| formula | symmetry | method | remark | ΔH_mix relative to ScSeO (Cmce) and LaSeO (Cmce) [meV atom⁻¹] |
|---|---|---|---|---|
| monoclinic Sc₃LaSe₄O₄ | C2 | HSE06 | doubtful: the cell and its end members may not have kept one structure | 29.02 |